Within r2SCAN+rVV10, tricarbonyl(2,3-dimethylbutadiene)ruthenium adsorbed on ruthenium (0001) surface with an ordered (2×2) oxygen adlayer in hcp hollows at 1/4 monolayer coverage (1.01 nm² of surface per supercell) (remark: not checked against measurements) is found to have a molecular adsorption energy (negative if bound) of -3.73 eV.
Within r2SCAN+rVV10, bis(ethylcyclopentadienyl)ruthenium adsorbed on a full inhibitor layer of butyl(dimethylamino)dimethylsilane (bound by SiMe2(nBu)(NMe2) + H* → SiC6H15* + C2H7N; 2.1 per nm²), less one molecule per cell, on non-crystalline SiO2 with 4.1 surface OH groups per square nanometer (1.45 nm² of surface per supercell) (remark: not checked against measurements; one patch of a glass that a learned potential made; the slab has a lower form) is found to have a molecular adsorption energy (negative if bound) of -1.12 eV.
Within rev-vdW-DF2//r2SCAN+rVV10, tricarbonyl(trimethylenemethane)ruthenium adsorbed on a full inhibitor layer of 3-hexyne (bound by hexyne + H* → C6H11*; 2.5 per nm²) on non-crystalline HfO2 with 6.7 surface OH groups per square nanometer (1.19 nm² of surface per supercell) (remark: not checked against measurements; one patch of a glass that a learned potential made) is found to have a molecular adsorption energy (negative if bound) of -0.56 eV.
Tricarbonyl(trimethylenemethane)ruthenium adsorbed on non-crystalline Al2O3 with 7.2 surface OH groups per square nanometer (1.11 nm² of surface per supercell) was studied in rev-vdW-DF2//r2SCAN+rVV10 (remark: not checked against measurements; one patch of a glass that a learned potential made; the slab has a lower form), where its molecular adsorption energy (negative if bound) equals -0.67 eV.
Within r2SCAN+rVV10, HfCl4 adsorbed on a full inhibitor layer of butyltrihydroxysilane (bound by Si(nBu)(OH)3 + NH2* → SiC4H11O3* + NH3; 3.4 per nm²), less one molecule per cell, on a-Si3N4 with an areal density of 4.3 per nm² for NH2 and 4.3 per nm² for NH (1.16 nm² of surface per supercell) (remark: not checked against measurements; one patch of a glass that a learned potential made; the reference layer relaxed to a lower form; the slab has a lower form) is found to have a molecular adsorption energy (negative if bound) of -1.75 eV.
Dichlorobis(cyclopentadienyl)hafnium adsorbed on a full inhibitor layer of bis(dimethylamino)dimethylsilane (bound by SiMe2(NMe2)2 → SiC4H12N* + C2H6N*; 1.3 per nm²) on clean W(110) surface (1.48 nm² of surface per supercell) was studied in r2SCAN+rVV10 (remark: not checked against measurements; the inhibitors move aside, over an unknown barrier), where its molecular adsorption energy (negative if bound) equals -0.46 eV.